indium(III) phosphide (space group F-43m), P vacancy at the In core of the Lomer dislocation, Burgers vector 1/2⟨110⟩, line along ⟨110⟩, glide plane (001), core structure: 5/7 ring, one defect per 16.7 Å of line by r²SCAN (remark: the crystal between the cell's cores is strongly sheared) -> lowest-energy site to core center distance (q = +1) 3.9 Å, excess Voronoi volume of its most stable site in the clean dislocation core, for charge state +1 -5.5 %